Formula; Space group; System; Theory; Calculated E_gap [eV]; measured
K3In2Br5; I4/mmm, No. 139; -3.6% biaxial strain in the (100) plane, other dimensions held; hybrid DFT (HSE06); 1.95; -
TiNbC; P3m1, No. 156; P3m1 order with 25% unlike pairs; SOGGA11; 0.00; -
BaPbO2; P4/mmm, No. 123; on the lattice of BaCaO2; DFT (r2SCAN); 0.75; -
VNiSi; Pnma, No. 62; +1.2% uniaxial strain along [001]; DFT (r2SCAN); 0.00; -
WMo6; C2/m, No. 12; +1.6% biaxial strain in the (001) plane; DFT (r2SCAN); 0.00; -
Ga2AsSb; Amm2, No. 38; -; PBEsol+D3(BJ); 0.00; GaAs0.5Sb0.5 (alloy, F-43m): band gap = 0.81 eV
Na2SiMoN4; I-4; -; DFT (PBEsol); 2.28; -
Zr2Si; I4/mmm, No. 139; -; hybrid DFT (HSE06); 0.00; Zr2Si (tetragonal, I4/mcm): band gap = 0 eV (metallic, no gap)
PbGaBO4; Pnma, No. 62; -; GW (G0W0 from r2SCAN); 4.65; -
C12H4N2S2; P-1, No. 2; -; HSE06+D3; 1.32; -
GeSb6S10; R-3m, No. 166; at 1.5 GPa; rev-vdW-DF2; 0.15; -
Ti2CrIr2CuGa2; P-4m2, No. 115; P-4m2 order with 67% unlike pairs; DFT (r2SCAN); 0.00; -